Compound & Symmetry & Case & Functional & Remark & Result \\
\hline
Ge1 N2 Zn1 & R-3m, no. 166 & point defect V_{N}×, 28-atom supercell, referenced to the pure elements & DFT (PBEsol) & - & defect formation energy 2.06 eV \\
S5 Se1 Zn6 & Cm, no. 8 & point defect Sb_{S} (site 1 of 5), 1 out of 10 & DFT (PBE) & doubtful: the moment doesn't fit the electron count, so bands are partly filled on this k-mesh & net μ_spin per cell 0.556 Bohr magnetons; maximum site-projected spin moment 0.101 Bohr magnetons \\
Ga2 Se1 Te1 & Cm, no. 8 & - & PBE+D3(BJ) & - & mean atomic volume 26.3 Å3/atom \\
Al1 Cs2 H6 Na1 & Fm-3m, no. 225 & - & PBEsol+D3(BJ) & - & E_form -0.35 eV per atom \\
Hf1 O8 Zr3 & I-42m, no. 121 & point defect V_{Zr}× (8-fold site), 24-atom supercell, referenced to the pure elements & SevenNet-l3i5 (machine-learned potential) & - & defect formation energy 15.58 eV \\
As1 In3 P1 Sb1 (010) surface & Imm2, no. 44 & film 4.4 angstroms in thickness & PBEsol+D3(BJ) & doubtful: it includes the strain energy of another functional's geometry & surface energy per unit area 0.69 J/m^2 \\
Li1 Ni1 O4 V1 & Cmcm, no. 63 & point defect Cd_{Li}, 1 out of 4 & vdW-DF-C09 & - & net μ_spin per cell 7 Bohr magnetons; maximum site-projected spin moment 1.438 Bohr magnetons \\
Cd1 Se1 Sn1 Te1 & R3m, no. 160 & - & PET-MAD-S 1.6 (machine-learned potential) & - & mean atomic volume 27.8 Å3/atom \\